Simulation summary

Task: estimate the r²SCAN result for a (0001)-oriented surface of NaSc₃Ti₆Ta₄NS₂₅ (space group P3).
Answer: surface energy 0.05 J/m²

Task: estimate the r²SCAN result for the (213) surface of CuZn14InS16 (space group I-42m).
Answer: surface energy 0.76 J/m²